Compound  Space group  System  Theory  Remark  Result
gaseous GaF2⁻  -  singlet, anion of: gallium difluoride  ωB97X-D3(BJ)  -  Ga–F distance (center to ligand) 1.875 Å; F-Ga-F bond angle 97 deg
Pca2₁ Hf0.5Zr0.5O2 with 12.5% Ce on the cation sites  -  unstressed, one Hf14Zr14Ce4O64 special quasi-random structure, single-domain, long axis labelled 1, positive 3 along the polarization relative to the fluorite parent phase  DFT-LDA  not checked against measurements  piezoelectric tensor component e33 -1.71 C/m2; piezoelectric tensor component e31 -0.97 C/m2; piezoelectric tensor component e32 -1.37 C/m2; piezoelectric tensor component e15 -0.06 C/m2; piezoelectric tensor component e24 0.75 C/m2
formation of SiH3(NH2) and SiF(OH)(NHSiH3)2 from SiF(NHSiH3)3 and H2O in aqueous solution  -  undissociated species, c = 1 mol/L, pure H2O as implicit solvent only  LC-ωPBE-D3(BJ)/SMD//B3LYP-D4  checked against only a few measurements  Gibbs free energy of reaction at 25 °C -27.7 kJ mol⁻¹
HfCl(NH2) → HfCl + NH2 (gas phase)  -  -  PBE0-D3(BJ)//ωB97X-D3(BJ)  not checked against measurements; the spin-orbit correction may lower a closed shell slightly too much  D_0 4.52 eV
adsorbed SiH3OCH3 on Si-terminated NbSi2(10-12)  -  -  optB88-vdW//rev-vdW-DF2  the same calculation in rev-vdW-DF2 missed its lab check on binding energies; some starts fell apart, so it may be short-lived  ΔG of adsorption at 200 °C and a pressure of 10 Pa, harmonic adsorbate model 0.36 eV; ΔG of adsorption at 300 °C and a pressure of 10 Pa, harmonic adsorbate model 0.65 eV; ΔG of adsorption at 400 °C and a pressure of 10 Pa, harmonic adsorbate model 0.93 eV
Mo(110) (clean surface)  -  ordered monolayer of the phosphonic acid C18H39O3P (R-PO(OH)2 → RPO3H* + ½ H2, R = octadecyl), packing density 4.77 molecules/nm², 1 per supercell  rev-vdW-DF2  this kind of calculation missed its lab check  monolayer thickness (top atom of the uncoated surface to top atom of the molecules, excluding H) 22.4 Å
[PbF2(OH)]⁻(aq)  -  trigonal-pyramidal geometry, singlet state  ωB97M-V/SMD//B3LYP-D4 with 12 explicit outer waters  -  total outer-water charge (IAO) -0.47 e
the gas-phase reaction SiH3Br → SiH2 + HBr  -  -  r2SCAN+rVV10//PBE0-D3(BJ)  not checked against measurements  reaction enthalpy at 298 K 332.2 kJ mol⁻¹
amorphous In-Ga-Zn oxide (In:Ga:Zn = 1:3:6)  -  In atom (bonded to 5 O and 1 H; to 6 O without the defect; 1.92 Å from the defect) at an O vacancy holding one H (charge -1; as H on metal; the missing O was bonded to 1 In, 2 Ga and 1 Zn; nearest metals Ga at 1.7 Å, Ga at 1.7 Å, Zn at 1.9 Å, In at 2.6 Å and Ga at 3.2 Å)  r²SCAN  such values missed their lab check, which had only other elements; a learned potential made the glass; metals trap two of the electrons, and in HSE06 such forms are almost never as stable as charge +1  ¹¹⁵In quadrupolar coupling constant C_Q -236 MHz; quadrupolar asymmetry 0.51
Pt(111) with 0.9 Cl per nm² on its terrace  -  etch step *PtCl + *Cl → PtCl2(g) (the Pt is an adatom, and takes Cl from the terrace), 1.07 nm² cell  r2SCAN+rVV10  its electronic state is in doubt; the saddle may be that of another motion  Bader charge on the reacting Cl atom in the transition state -0.35 e
amorphous ternary oxide containing indium and gallium in a mole ratio of 1 to 1  -  15 O atoms (those within 4 Å of the defect) at an O vacancy holding two H (charge 0; as two H on metals; the missing O was bonded to 1 In and 2 Ga; nearest metals Ga at 1.8 Å, In at 2.1 Å, Ga at 2.9 Å, Ga at 3.0 Å and Ga at 3.3 Å)  r²SCAN  not checked against measurements; a learned potential made the glass; includes a lasting rearrangement of the glass  average defect-induced change in the initial-state O 1s binding energy of the same atoms -0.11 eV
bare (0001) face of cobalt  -  MoCl5 adsorbed on a full inhibitor layer of aniline (bound by aniline → C6H6N* + ½ H2; 2.0 per nm²), less one molecule per cell,, 1.47 nm² surface unit cell  transition-state theory on rev-vdW-DF2//r2SCAN+rVV10  not checked against measurements; its electronic state is in doubt; with estimated vibrations  activation energy for molecular desorption from the Arrhenius equation at 400 °C 3.96 eV; log10 k_des (k_des in s⁻¹) for desorption of the intact molecule at 250 °C -20.3; log10 k_des (k_des in s⁻¹) for desorption of the intact molecule at 400 °C -11.7; log10 k_des (k_des in s⁻¹) for desorption of the intact molecule at 550 °C -6.4
amorphous In-Ga-Zn-O (In:Ga:Zn = 4:2:3)  -  Zn atom (bonded to 4 O; 3.22 Å from the defect) at interstitial H (charge -1; as H on metal; nearest metals Ga at 1.8 Å, In at 1.8 Å, Zn at 2.5 Å, In at 2.8 Å and Ga at 2.8 Å)  LAK on r2SCAN geometries  such values missed their lab check; a learned potential made the glass; usually not the lowest form at this charge  nuclear quadrupole coupling constant C_Q of ⁶⁷Zn -5.4 MHz
gaseous TeCl(NH2)  -  name: amidochlorotellurium  ωB97M-V//ωB97X-D3(BJ)  -  Te 5p character of the orbital vacated on vertical ionization 84 %; Cl 3p character of the orbital vacated on vertical ionization 13 %; root-mean-square orbital radius r_rms of the electron removed by vertical ionization 1.7 Å
gaseous [(LiBr)2]⁻  -  doublet, rearranged, anion of: lithium bromide dimer  ωB97X-D3(BJ)  -  zero point energy (ZPE) 0.088 eV
cubic SiC (3C, F-43m) with 3.12% of the carbon atoms replaced by antimony (1.5×10²¹ cm⁻³)  -  regularly spaced neutral dopants, constrained to the pristine r2SCAN cell, no SO coupling  LAK on r2SCAN geometries  not checked against measurements  energy shift on doping of the lowest component of the split conduction band minimum -0.666 eV; unfolded spectral weight of the lowest component of the split conduction band minimum 31 %; dopant-induced shift of the second-lowest CBM sublevel 0.052 eV; unfolded spectral weight of the second-lowest component of the split conduction band minimum 66 %
hexagonal lanthanum oxide  -  V_La, N↑ − N↓ equivalent to 1 μB at q = 0 and 0 μB at q = -1, higher-lying local minimum at q = -1  DD-r2SCAN  the same atoms are lower as another defect  generalized coordinate change ΔQ, charge states 0/-1 3.65 amu^½ Å; ΔR_max between charge states 0 and -1 0.26 Å
gas-phase ion-pair dissociation e⁻ + TiF3Cl → TiF2Cl⁺ + F⁻ + e⁻  -  -  ωB97M-V//ωB97X-D3(BJ)  not checked against measurements  reaction threshold energy from thermochemistry at 0 K 11.49 eV
gaseous OsI⁺  -  quintet, cation of: osmium monoiodide  ωB97X-D3(BJ)  -  zero point energy (ZPE) 0.017 eV; harmonic vibrational frequency 271 1/cm
gas-phase dissociative ionization e⁻ + SiH2=NH → SiHNH⁺ (rearranged) + H + 2 e⁻  -  parent molecule: silanimine  PBE0-D3(BJ)//ωB97X-D3(BJ)  not checked against measurements  reaction threshold energy from thermochemistry at 0 K 9.36 eV
amorphous InGaZnO4 (cooled at 270 K/ps)  -  In atom (neighbours O at 2.02, 2.08, 2.10, 2.27 and 2.35 Å; nearest metal In at 3.28 Å; 6.81 Å from the defect) at an O vacancy holding one H (charge 0; as H on metal; the missing O was bonded to 2 In and 1 Zn; nearest metals In at 1.8 Å, In at 2.0 Å, In at 2.6 Å, Ga at 3.2 Å and Ga at 3.3 Å)  LAK on r2SCAN geometries  a learned potential made the glass; this form is never the stable one in HSE06  s-projected atomic spin population (PAW sphere) 0.002 electrons; p-orbital spin population in the atom's PAW sphere 0.001 electrons; atomic d spin population ρd within the PAW radius 0.000 electrons
single nitrogen vacancy near the interface of fully strained Al0.5Ga0.5N on (0001)-oriented GaN  -  depth 6.2 Å in GaN, interface 2 = N-polar (000-1) GaN meeting Al0.5Ga0.5N, 4 Ga nearest neighbours  HSE  one site in one model; this method missed its lab check  effective correlation energy U (negative for negative-U behavior), charge state +2 -0.09 eV; effective correlation energy U (negative for negative-U behavior), charge state +1 2.71 eV; effective correlation energy U (negative for negative-U behavior), charge state 0 0.06 eV
Co(CH2CHCH2)(CO)3* dissociation into Co(CO)3* and CH2CHCH2* on the Co/Si-terminated CoSi(100) surface  -  -  RPBE//rev-vdW-DF2  -  transition-state energy relative to the adsorbed reactant 1.10 eV; transition-state level on the energy profile, with the gas-phase reactant as zero 0.93 eV
half-Heusler MgAuSn  F-43m  r²SCAN geometry  r2SCAN + spin-orbit coupling  -  average Fermi velocity 10.5 ×10⁵ m/s